Calculated properties

At the PBEsol on HSE06 geometries level, a Mg-for-Hf substitution neighboring a Si-for-Hf substitution in ferroelectric orthorhombic HfO2 (charge -1, spin 1/2, about C1 symmetry, nucleus: Hf with 7 O at 2.03 to 2.44 Å, 2.44 Å from the atom with the most spin) (remark: this charge is never the stable one; the electron may be partly the host's own; the isotropic part lacks core polarization) shows an isotropic hyperfine coupling constant of ¹⁷⁷Hf of -4.50 MHz and a ¹⁷⁷Hf anisotropic hyperfine parameter b (A∥ = a + 2b) of -0.12 MHz.